[scalar-relativistic r²SCAN] isolated V⁰–Rb⁰ atom pair, lowest electronic state found, classical scattering by the repulsive part of the potential, V striking Rb at rest, by laboratory energy (remark: not checked against measurements): nuclear stopping cross-section Sn(E) at E = 160 eV = 306 eV Å², nuclear stopping cross-section Sn(E) at E = 479 eV = 556 eV Å², nuclear stopping cross-section Sn(E) at E = 1596 eV = 960 eV Å², nuclear stopping cross-section Sn(E) at E = 4788 eV = 1410 eV Å²
[scalar-relativistic r²SCAN] isolated Cu⁰–W⁰ atom pair, lowest electronic state found, classical scattering by the repulsive part of the potential, Cu striking W at rest, by laboratory energy (remark: not checked against measurements): nuclear stopping cross-section Sn(E) at E = 135 eV = 214 eV Å², nuclear stopping cross-section Sn(E) at E = 404 eV = 418 eV Å², nuclear stopping cross-section Sn(E) at E = 1346 eV = 813 eV Å², nuclear stopping cross-section Sn(E) at E = 4037 eV = 1380 eV Å²
[scalar-relativistic r²SCAN] isolated C⁰–O⁰ atom pair, lowest electronic state found, classical scattering by the repulsive part of the potential, O striking C at rest, by laboratory energy (remark: not checked against measurements): nuclear stopping cross-section Sn(E) at E = 233 eV = 126 eV Å², nuclear stopping cross-section Sn(E) at E = 700 eV = 214 eV Å², nuclear stopping cross-section Sn(E) at E = 2332 eV = 263 eV Å², nuclear stopping cross-section Sn(E) at E = 6996 eV = 260 eV Å²
[scalar-relativistic r²SCAN] isolated Cu⁰–Cd⁰ atom pair, lowest electronic state found, classical scattering by the repulsive part of the potential, Cd striking Cu at rest, by laboratory energy (remark: not checked against measurements): nuclear stopping cross-section Sn(E) at E = 277 eV = 556 eV Å², nuclear stopping cross-section Sn(E) at E = 831 eV = 1050 eV Å², nuclear stopping cross-section Sn(E) at E = 2769 eV = 1880 eV Å², nuclear stopping cross-section Sn(E) at E = 8307 eV = 3050 eV Å²
[scalar-relativistic r²SCAN] isolated Xe⁰–Bi⁰ atom pair, lowest electronic state found, classical scattering by the repulsive part of the potential, Xe striking Bi at rest, by laboratory energy (remark: not checked against measurements): nuclear stopping cross-section Sn(E) at E = 163 eV = 514 eV Å², nuclear stopping cross-section Sn(E) at E = 488 eV = 975 eV Å², nuclear stopping cross-section Sn(E) at E = 1628 eV = 1860 eV Å², nuclear stopping cross-section Sn(E) at E = 4885 eV = 3090 eV Å²
[scalar-relativistic r²SCAN] an isolated pair of neutral Sc and Pd atoms, lowest electronic state found, classical scattering by the repulsive part of the potential, Sc striking Pd at rest, by laboratory energy (remark: not checked against measurements): nuclear stopping cross-section Sn(E) at E = 142 eV = 225 eV Å², nuclear stopping cross-section Sn(E) at E = 427 eV = 430 eV Å², nuclear stopping cross-section Sn(E) at E = 1422 eV = 804 eV Å², nuclear stopping cross-section Sn(E) at E = 4267 eV = 1230 eV Å²
[scalar-relativistic r²SCAN] isolated C⁰–Lu⁰ atom pair, lowest electronic state found, classical scattering by the repulsive part of the potential, Lu striking C at rest, by laboratory energy (remark: not checked against measurements): nuclear stopping cross-section Sn(E) at E = 1557 eV = 473 eV Å², nuclear stopping cross-section Sn(E) at E = 4670 eV = 864 eV Å², nuclear stopping cross-section Sn(E) at E = 15567 eV = 1430 eV Å², nuclear stopping cross-section Sn(E) at E = 46702 eV = 2020 eV Å²
[scalar-relativistic r²SCAN] an isolated pair of neutral F and Rb atoms, lowest electronic state found, classical scattering by the repulsive part of the potential, Rb striking F at rest, by laboratory energy (remark: not checked against measurements): nuclear stopping cross-section Sn(E) at E = 550 eV = 452 eV Å², nuclear stopping cross-section Sn(E) at E = 1650 eV = 816 eV Å², nuclear stopping cross-section Sn(E) at E = 5499 eV = 1330 eV Å², nuclear stopping cross-section Sn(E) at E = 16496 eV = 1780 eV Å²
[scalar-relativistic r²SCAN] isolated Se⁰–Sr⁰ atom pair, lowest electronic state found, classical scattering by the repulsive part of the potential, Se striking Sr at rest, by laboratory energy (remark: not checked against measurements): nuclear stopping cross-section Sn(E) at E = 190 eV = 450 eV Å², nuclear stopping cross-section Sn(E) at E = 570 eV = 808 eV Å², nuclear stopping cross-section Sn(E) at E = 1901 eV = 1410 eV Å², nuclear stopping cross-section Sn(E) at E = 5704 eV = 2230 eV Å²
[scalar-relativistic r²SCAN] isolated Pd⁰–La⁰ atom pair, lowest electronic state found, classical scattering by the repulsive part of the potential, La striking Pd at rest, by laboratory energy (remark: not checked against measurements): nuclear stopping cross-section Sn(E) at E = 231 eV = 572 eV Å², nuclear stopping cross-section Sn(E) at E = 692 eV = 1160 eV Å², nuclear stopping cross-section Sn(E) at E = 2305 eV = 2270 eV Å², nuclear stopping cross-section Sn(E) at E = 6916 eV = 3710 eV Å²
[scalar-relativistic r²SCAN] an isolated pair of neutral Te and Pt atoms, lowest electronic state found, classical scattering by the repulsive part of the potential, Te striking Pt at rest, by laboratory energy (remark: not checked against measurements): nuclear stopping cross-section Sn(E) at E = 165 eV = 450 eV Å², nuclear stopping cross-section Sn(E) at E = 496 eV = 905 eV Å², nuclear stopping cross-section Sn(E) at E = 1654 eV = 1750 eV Å², nuclear stopping cross-section Sn(E) at E = 4962 eV = 2960 eV Å²
[scalar-relativistic r²SCAN] an isolated pair of neutral S and Cr atoms, lowest electronic state found, classical scattering by the repulsive part of the potential, S striking Cr at rest, by laboratory energy (remark: not checked against measurements): nuclear stopping cross-section Sn(E) at E = 162 eV = 234 eV Å², nuclear stopping cross-section Sn(E) at E = 485 eV = 422 eV Å², nuclear stopping cross-section Sn(E) at E = 1617 eV = 683 eV Å², nuclear stopping cross-section Sn(E) at E = 4850 eV = 927 eV Å²
[scalar-relativistic r²SCAN] isolated Al⁰–Pb⁰ atom pair, lowest electronic state found, classical scattering by the repulsive part of the potential, Al striking Pb at rest, by laboratory energy (remark: not checked against measurements): nuclear stopping cross-section Sn(E) at E = 113 eV = 96.4 eV Å², nuclear stopping cross-section Sn(E) at E = 339 eV = 178 eV Å², nuclear stopping cross-section Sn(E) at E = 1130 eV = 309 eV Å², nuclear stopping cross-section Sn(E) at E = 3391 eV = 461 eV Å²
[scalar-relativistic r²SCAN] isolated S⁰–Tc⁰ atom pair, lowest electronic state found, classical scattering by the repulsive part of the potential, S striking Tc at rest, by laboratory energy (remark: not checked against measurements): nuclear stopping cross-section Sn(E) at E = 133 eV = 184 eV Å², nuclear stopping cross-section Sn(E) at E = 398 eV = 345 eV Å², nuclear stopping cross-section Sn(E) at E = 1327 eV = 587 eV Å², nuclear stopping cross-section Sn(E) at E = 3982 eV = 850 eV Å²
[scalar-relativistic r²SCAN] an isolated pair of neutral P and Ga atoms, lowest electronic state found, classical scattering by the repulsive part of the potential, P striking Ga at rest, by laboratory energy (remark: not checked against measurements): nuclear stopping cross-section Sn(E) at E = 144 eV = 190 eV Å², nuclear stopping cross-section Sn(E) at E = 433 eV = 337 eV Å², nuclear stopping cross-section Sn(E) at E = 1444 eV = 585 eV Å², nuclear stopping cross-section Sn(E) at E = 4333 eV = 821 eV Å²
[scalar-relativistic r²SCAN] isolated Co⁰–Zr⁰ atom pair, lowest electronic state found, classical scattering by the repulsive part of the potential, Zr striking Co at rest, by laboratory energy (remark: not checked against measurements): nuclear stopping cross-section Sn(E) at E = 255 eV = 430 eV Å², nuclear stopping cross-section Sn(E) at E = 764 eV = 847 eV Å², nuclear stopping cross-section Sn(E) at E = 2548 eV = 1640 eV Å², nuclear stopping cross-section Sn(E) at E = 7644 eV = 2590 eV Å²